orthorhombic NiPt2 [#65] by PBEsol+SOC => total magnetic moment per atom 0.31 μB/atom
trigonal As2MnSe2 [#164] by rev-vdW-DF2+SOC => total magnetic moment per atom 0.43 μB/atom
trigonal HfSe6TiV [#156] by r²SCAN+D3(BJ) => total magnetic moment per atom 0.12 μB/atom
tetragonal BiNSe2U2 [#115] by PBEsol+SOC => total magnetic moment per atom 0.63 μB/atom
tetragonal CoFe5Mn2 [#99] by r²SCAN => total magnetic moment per atom 2.68 μB/atom
monoclinic F2MnS6 [#12], (010) plane strained biaxially by -3.6% by LDA+U => total magnetic moment per atom 0.56 μB/atom
CuGa4MnSe8 [R3m] by GGA-PBEsol => total magnetic moment per atom 0.25 μB/atom
monoclinic CrTe4Ti2 [#12], magnetic configuration: parallel by DFT-LDA => total magnetic moment per atom 0.40 μB/atom
monoclinic Co3Nb2Ru7 [#6] by HSE (remark: doubtful: the cells may be in different spin or electronic states, so their differences needn't come from the stated change) => total magnetic moment per atom 0.43 μB/atom
tetragonal MgMnSe2 [#115], (001) plane strained biaxially by -1% by PBEsol+SOC => total magnetic moment per atom 1.25 μB/atom
Ti3Ru [Fm-3m] by r²SCAN => total magnetic moment per atom 0.72 μB/atom
CoNi7B4 [Amm2], -1% uniaxial strain along [001] by r²SCAN => total magnetic moment per atom 0.13 μB/atom
CeMnNiGe2 [I-4m2] by GGA-PBEsol => total magnetic moment per atom 0.74 μB/atom
tetragonal MnSb2Sr [#129], (001) plane strained biaxially by -0.75% by SCAN+rVV10 => total magnetic moment per atom 0.00 μB/atom
RuInO4 [P21/c], -1.5% biaxial strain in the (001) plane by r²SCAN => total magnetic moment per atom 0.47 μB/atom
hexagonal MnSe [#194] by r²SCAN+SOC (remark: not the ground state) => total magnetic moment per atom 2.23 μB/atom
L12 Fe3Ge, +2% uniaxial deformation along [001] by DFT-LDA => total magnetic moment per atom 1.41 μB/atom [experiment: unstrained Fe3Ge (cubic L1_2 (ε1), Pm-3m): saturation moment per atom 1.65 μB (0 K)]
tetragonal Co4GeHf5 [#123] by r²SCAN (remark: doubtful) => total magnetic moment per atom 0.39 μB/atom
tetragonal BiFeO6Ti2 [#107], keeping the ScTi2BiO6 lattice by WC => total magnetic moment per atom 0.43 μB/atom
monoclinic Cr2O5Sr [#11] by HISS => total magnetic moment per atom 0.00 μB/atom
tetragonal CsFMn4O5 [#115] by PBE+U => total magnetic moment per atom 0.00 μB/atom
URhIn [P-62m], +1.5% biaxial strain in the (0001) plane by GGA-PBEsol => total magnetic moment per atom 0.60 μB/atom
orthorhombic Co6MnPt5 [#65] by GGA-PBEsol => total magnetic moment per atom 1.27 μB/atom
orthorhombic Co6Pd2SbSn3 [#25] by HSE => total magnetic moment per atom 0.84 μB/atom
tetragonal CoPd4Zn [#123] by v2-sregTM => total magnetic moment per atom 0.44 μB/atom
monoclinic CoNi2RhRu2 [#8], under 4 GPa pressure by r²SCAN => total magnetic moment per atom 0.76 μB/atom
NpSbTe [P4/nmm] by HSE03 => total magnetic moment per atom 1.24 μB/atom
HfCo8 [I4/mmm], spins alternating (001) planes by GGA-PBEsol => total magnetic moment per atom 0.00 μB/atom
FeNi5Al [P4/mmm] by TM (remark: not the ground state) => total magnetic moment per atom 0.01 μB/atom
tetragonal Fe7Ni3PdPt3 [#99], keeping the Fe7Co3PdNi3 lattice by rev-vdW-DF2 => total magnetic moment per atom 1.54 μB/atom
trigonal Mo2Se8VW [#156] by vdW-DF2 => total magnetic moment per atom 0.08 μB/atom
trigonal BaFeO6Te [#149] by M08-SO => total magnetic moment per atom 0.22 μB/atom